DFT results

WC predicts that TiRu2NiAl2 [Cmmm] has a mean density of states in a window of roughly ±0.2 eV centred on EF of 0.228 states/eV per atom.

DFT-PBEsol gives Ti2Nb2C3 [I4/mmm] an atomic volume of 12 A^3/atom.

r2SCAN+rVV10 gives Au3BiSe4 [I-42m] a mean density of states in a window of roughly ±0.4 eV centred on EF of 0.552 states/eV per atom.

PET-MAD-S 1.6 (machine-learned potential) gives InAl3PSb3 [R3m] an enthalpy of formation of -0.3 eV per atom.

DFT-PBEsol predicts that Pt5AlGa [P4/mmm] has an atomic volume of 15 A^3/atom.

DFT-PBEsol predicts that LiICl [P1] has a theoretical density of 3.042 g/cm³, an average distance from each atom to its closest neighbor of 2.472 Å, a unit-cell parameter a of 4.199 Å, a lattice parameter b of 4.252 Å, a unit-cell edge length c of 10.45 Å and an average Li-site bond length (first coordination sphere) of 3.061 Å.

DFT-PBEsol gives Au2HgSiS3Te [Cm] (+1.5% biaxial strain in the (001) plane) a lowest optical phonon frequency at Γ (imaginary shown as negative) of 15.52 1/cm.

vdW-DF2 gives Sr3PbO4 [Amm2] an atomic volume of 19 A^3/atom.